PET-OMat-S (machine-learned potential) gives Mn4HfP2 (P4_2/mnm, No. 136) (remark: without LO-TO splitting) an ω_max(Γ) of 459 cm^-1. MACE-MPA-0 (machine-learned potential) predicts that CdCu2SiS2Se2 (Fmm2, No. 42) (remark: without LO-TO splitting) has an ω_max(Γ) of 425 cm^-1. DFT (PBEsol) predicts that GaAuTi4C2 (P-6m2, No. 187) (remark: without LO-TO splitting) has an ω_max(Γ) of 648 cm^-1. PET-OMat-S (machine-learned potential) gives Cd2BeSeTe2 (I-4m2, No. 119) (remark: without LO-TO splitting) an ω_max(Γ) of 436 cm^-1.